{"compound": "ScSbSTe2", "space_group": "Imm2", "method": "r2SCAN", "density of states within about 0.2 eV of the Fermi energy [states/eV per atom]": 0.366}
{"compound": "Ta3Cu5", "space_group": "P4/mmm", "method": "GAM", "density of states within about 0.2 eV of the Fermi energy [states/eV per atom]": 0.844}
{"compound": "In2Al5P7 (indium aluminum phosphide)", "space_group": "R3m", "system": "in the unit cell of Ga2Al5P7", "method": "PBEsol", "reciprocal of the direction-averaged inverse hole effective mass [mₑ]": 0.377}
{"compound": "In4Hf2GeO12", "space_group": "P1", "method": "PET-MAD-S 1.6 (machine-learned potential)", "VRH shear modulus G [GPa]": 73.26, "isotropic Young's modulus in the Voigt–Reuss–Hill (VRH) scheme [GPa]": 194.8, "VRH Poisson's ratio": 0.329, "isotropic aggregate V_P [km s⁻¹]": 6.024, "transverse acoustic velocity v_T in polycrystalline form [km s⁻¹]": 3.039, "θ_D^el [K]": 444.2}
{"compound": "hexagonal ZrO", "space_group": "P-62m", "method": "HSE06", "density of states within about 0.2 eV of the Fermi energy [states/eV per atom]": 0.017}
{"compound": "rutile-type palladium(II) fluoride", "method": "PBEsol", "remark": "doubtful: a missing or small moment may come from starting with too little spin, or none", "density of states within about 0.2 eV of the Fermi energy [states/eV per atom]": 0.785}
{"compound": "ordered WSe0.25Te1.75", "space_group": "Pm", "system": "+2.4% [100] uniaxial strain, lateral dimensions fixed", "method": "r2SCAN+rVV10", "computed band gap [eV]": 0.75}
{"compound": "Li2PbF6", "space_group": "P321", "method": "HSE06", "remark": "doubtful", "reciprocal of the direction-averaged inverse hole effective mass [mₑ]": 5.085}